First-principles data

LAK gives Rb3YI6 (R-3, #148) a cell volume per atom of 51.1 Å³/atom.
LDA predicts that Sn4SSe2Te (P2/m, #10) has a formation enthalpy of -0.40 eV/atom.
HSE06 gives AlGeSb (R-3m, #166) (on the lattice of GaGeSb) a calculated band gap of 0.00 eV.
HSE06 gives ScSnO2 (C2/m, #12) a calculated band gap of 0.00 eV.